DFT results

Task: estimate the r²SCAN result for Sc$_6$NiGa$_3$ in P2$_1$/m.
Answer: plasma frequency 1.53 eV, rms Fermi velocity 1.63 ×10⁵ m/s, resistivity times mean free path 37.5 ×10⁻¹⁶ Ω m², lowest plasma frequency 1.28 eV, highest plasma frequency 1.84 eV and resistivity times mean free path along best axis 28.7 ×10⁻¹⁶ Ω m²